Simulation summary

ordered Hf$_{0.5}$Ti$_{0.5}$TaO$_4$ (#10), at 2.5 gigapascals by DFT (r2SCAN) => calculated band gap E$_g$ 0.00 eV
C$_{16}$H$_{11}$N$_3$ (#2), at 1 gigapascals by DFT (r2SCAN) => calculated minimum direct band gap 1.946 eV
ordered MgSn$_{0.5}$Si$_{0.5}$As$_2$ (#82), +2% biaxial strain parallel to (100) by DFT (LDA) => hole conductivity effective mass (directional harmonic mean) 0.186 m_e, strain energy E$_s$ 4.328 meV atom⁻¹, mean in-plane stress (negative in compression) 1.431 GPa
Ta$_2$Nb$_2$VN$_5$ (#187), -1.5% biaxial strain parallel to (0001) by DFT (r2SCAN) => unit cell dimension a 2.872 angstrom, unit-cell parameter c 14.24 angstrom, crystal density 10.91 g/cc, avg. NN distance r$_{NN}$ 2.176 angstrom, shortest V–neighbor distance in the first coordination shell 2.111 angstrom, d$_{max}$ from V to its first coordination shell 2.111 angstrom
YPt$_2$NiGa$_4$ (#166) by WC (remark: doubtful: it includes the strain energy of another functional's geometry) => formation energy from the elements -0.67 eV per atom
HfAuF$_6$ (#148) by SevenNet-0 (machine-learned potential) => lowest zone-centre optic mode frequency (negative when imaginary) 39.26 cm⁻¹
MgCu$_2$I$_4$ (#121) by DFT (LDA) => average volume per atom 29.7 Å³/atom
ScInS$_2$ (#194) by MGGAC => calculated band gap E$_g$ 0.75 eV
PbZn3Se3Te (Pmm2) by DFT (r2SCAN) => electron effective mass 0.51 m_e
MoSnPtS$_6$ (#156) by r2SCAN+rVV10 => average volume per atom 20.0 Å³/atom
TlLiZnS$_2$ (#119) by DFT (LDA) (remark: doubtful: it includes the strain energy of another functional's geometry) => formation energy from the elements -0.85 eV per atom
Ti$_4$AlC$_2$Se (#187) by DFT (r2SCAN) => average volume per atom 13.7 Å³/atom